{"compound": "hexagonal Fe3Mn2Y", "space_group": "P6mm, no. 183", "method": "r²SCAN", "total magnetic moment per atom [μ_B/atom]": 0.0}